First-principles data

crystal	space group	method	result
Ag1 O8 Sc1 Se2	C2/m	r²SCAN + SOC	valence-band spin splitting 0.00 meV; valence-band spin-splitting coefficient α 0.00 eV Å; spin-splitting energy ΔE (CB) 0.00 meV; conduction-band spin-splitting coefficient α 0.00 eV Å
P7 Pb1	P21/c	r²SCAN + SOC	valence-band spin splitting 0.00 meV; valence-band spin-splitting coefficient α 0.00 eV Å; spin-splitting energy ΔE (CB) 0.00 meV; conduction-band spin-splitting coefficient α 0.00 eV Å
B10 Ba4 Br1 F2 Na1 O18	P21/c	r²SCAN + SOC	valence-band spin splitting 0.00 meV; valence-band spin-splitting coefficient α 0.00 eV Å; spin-splitting energy ΔE (CB) 0.00 meV; conduction-band spin-splitting coefficient α 0.00 eV Å
Ge1 O3 Sr1	R-3	r²SCAN + SOC	valence-band spin splitting 0.00 meV; valence-band spin-splitting coefficient α 0.00 eV Å; spin-splitting energy ΔE (CB) 0.00 meV; conduction-band spin-splitting coefficient α 0.00 eV Å
C14H18O4	P21	r²SCAN + SOC	valence-band spin splitting 0.00 meV; spin-splitting energy ΔE (CB) 0.00 meV
stannite Ag2CdGeSe4	I-42m	r²SCAN + SOC	valence-band spin splitting 0.00 meV; valence-band spin-splitting coefficient α 0.14 eV Å; spin-splitting energy ΔE (CB) 1 meV; conduction-band spin-splitting coefficient α 0.27 eV Å
shortite Na2Ca2(CO3)3	-	r²SCAN + SOC	valence-band spin splitting 0.00 meV; spin-splitting energy ΔE (CB) 0.00 meV
Pd1 Se2	P21/c	r²SCAN + SOC	valence-band spin splitting 0.00 meV; valence-band spin-splitting coefficient α 0.00 eV Å; spin-splitting energy ΔE (CB) 0.00 meV; conduction-band spin-splitting coefficient α 0.00 eV Å
O1 S1 Sb2 Se1	C2/m	r²SCAN + SOC	valence-band spin splitting 0.00 meV; valence-band spin-splitting coefficient α 0.00 eV Å; spin-splitting energy ΔE (CB) 0.00 meV; conduction-band spin-splitting coefficient α 0.00 eV Å
Ba1 Cs1 P1 S4	Pnma	r²SCAN + SOC	valence-band spin splitting 0.00 meV; valence-band spin-splitting coefficient α 0.00 eV Å; spin-splitting energy ΔE (CB) 0.00 meV; conduction-band spin-splitting coefficient α 0.00 eV Å
Ag1 Cl6 Cs1 Hf1	P-31c	r²SCAN + SOC	valence-band spin splitting 0.00 meV; valence-band spin-splitting coefficient α 0.00 eV Å; spin-splitting energy ΔE (CB) 0.00 meV; conduction-band spin-splitting coefficient α 0.00 eV Å
edenharterite TlPbAs3S6	-	r²SCAN + SOC	valence-band spin splitting 6 meV; valence-band spin-splitting coefficient α 0.10 eV Å; spin-splitting energy ΔE (CB) 31 meV
N4 O12 Ti1	P21/c	r²SCAN + SOC	valence-band spin splitting 0.00 meV; valence-band spin-splitting coefficient α 0.00 eV Å; spin-splitting energy ΔE (CB) 0.00 meV; conduction-band spin-splitting coefficient α 0.00 eV Å
B3 Ba3 O9 Y1	R-3	r²SCAN + SOC	valence-band spin splitting 0.00 meV; valence-band spin-splitting coefficient α 0.00 eV Å; spin-splitting energy ΔE (CB) 0.00 meV; conduction-band spin-splitting coefficient α 0.00 eV Å
Br6 Hg1 Rb2 Sn1	R-3	r²SCAN + SOC	valence-band spin splitting 0.00 meV; valence-band spin-splitting coefficient α 0.00 eV Å; spin-splitting energy ΔE (CB) 0.00 meV; conduction-band spin-splitting coefficient α 0.00 eV Å
Na1 O5 V1 Zr1	C2/c	r²SCAN + SOC	valence-band spin splitting 0.00 meV; valence-band spin-splitting coefficient α 0.00 eV Å; spin-splitting energy ΔE (CB) 0.00 meV; conduction-band spin-splitting coefficient α 0.00 eV Å
C4H5N3O4S	P21/c	r²SCAN + SOC	valence-band spin splitting 0.00 meV; valence-band spin-splitting coefficient α 0.00 eV Å; spin-splitting energy ΔE (CB) 0.00 meV; conduction-band spin-splitting coefficient α 0.00 eV Å
H1 I1 Na2 S1	P21/m	r²SCAN + SOC	valence-band spin splitting 0.00 meV; valence-band spin-splitting coefficient α 0.00 eV Å; spin-splitting energy ΔE (CB) 0.00 meV; conduction-band spin-splitting coefficient α 0.00 eV Å
O7 Sc3 Ta1	Cmcm	r²SCAN + SOC	valence-band spin splitting 0.00 meV; valence-band spin-splitting coefficient α 0.00 eV Å; spin-splitting energy ΔE (CB) 0.00 meV; conduction-band spin-splitting coefficient α 0.00 eV Å
P1 S1 Se2 Tl1	Immm	r²SCAN + SOC	valence-band spin splitting 0.00 meV; valence-band spin-splitting coefficient α 0.00 eV Å; spin-splitting energy ΔE (CB) 0.00 meV; conduction-band spin-splitting coefficient α 0.00 eV Å
Ag1 As1 O6 Se1	P312	r²SCAN + SOC	valence-band spin splitting 0.00 meV; valence-band spin-splitting coefficient α 0.05 eV Å; spin-splitting energy ΔE (CB) 0.00 meV
At1 Bi2 O4 Y1	P4/mmm	r²SCAN + SOC	valence-band spin splitting 0.00 meV; valence-band spin-splitting coefficient α 0.00 eV Å; spin-splitting energy ΔE (CB) 0.00 meV; conduction-band spin-splitting coefficient α 0.00 eV Å
Cl1 F4 Rb5	C2/m	r²SCAN + SOC	valence-band spin splitting 0.00 meV; valence-band spin-splitting coefficient α 0.00 eV Å; spin-splitting energy ΔE (CB) 0.00 meV; conduction-band spin-splitting coefficient α 0.00 eV Å
Ce1 K1 Li1 O3	P21/m	r²SCAN + SOC	valence-band spin splitting 0.00 meV; valence-band spin-splitting coefficient α 0.00 eV Å; spin-splitting energy ΔE (CB) 0.00 meV; conduction-band spin-splitting coefficient α 0.00 eV Å